First-principles data

r2SCAN meta-GGA run on hexagonal CaPdCd intermetallic [P-62m, no. 189] finished: calculated energy band gap = 0.0 eV
HSE06 hybrid DFT run on Ruddlesden-Popper Ba2SnO4 [I4/mmm] finished: calculated energy band gap = 4.5 eV